Computed values

HfPbO4 [No. 65], in the HfSnO4 lattice by HSE06 hybrid DFT -> theoretical direct gap E_g,dir 3.189 eV
HfAsP [No. 129] by HSE06 hybrid DFT -> density of states within about 0.2 eV of the Fermi energy 0.295 states/eV per atom
Cd2AsAt [No. 122] by HSE06 hybrid DFT -> max. Γ phonon freq. (computed cell) 244.1 cm-1
Ga5P4As [No. 119] by HSE06 hybrid DFT -> theoretical direct gap E_g,dir 2.197 eV [experiment: GaP0.8As0.2 (alloy, F-43m): smallest direct gap 2.44 eV (polycrystal, 1e+17 carriers per cm³, 300 K, electroreflectance)]
YGaSe2 [No. 6] by HSE06 hybrid DFT -> theoretical bandgap energy 0.86 eV
AlIn3P3Sb [No. 6], +2.4% uniaxial deformation along [100], cell otherwise fixed by r2SCAN meta-GGA -> theoretical direct gap E_g,dir 0.439 eV
LuAlSi2O7 [No. 5] by HSE06 hybrid DFT -> theoretical direct gap E_g,dir 6.757 eV
SrAgSi [No. 119] by PET-MAD-S 1.6 (machine-learned potential) -> volume per atom 25.1 Å³/atom